Simulation summary

| Formula | Symmetry | Functional | Formation enthalpy [eV/atom] | experiment |
|---|---|---|---|---|
| KV2O4(IO3)3 | Ima2 | LAK | -1.3 | - |
| cubic SrTiO3 | Pm-3m | BLYP | -3.3 | formation enthalpy = -1684 kJ/mol (cubic) |
| hexagonal InGaO3 | - | PBEsol | -1.8 | - |
| Cs2W3O9(TeO3) | P63 | r²SCAN0 | -2.1 | - |
| Cs2SO4 | Pnma | revTPSS | -1.9 | formation enthalpy = -339.4 kcal/mol, or -2.103 eV/atom (298 K) |
| cubic Ba2YTaO6 | - | HSE06, corrected for spin-orbit coupling | -3.3 | - |
| Lu5Si3 | P63/mcm | rev-vdW-DF2 | -0.7 | - |
| calcite-type FeBO3 | - | PBE | -1.8 | - |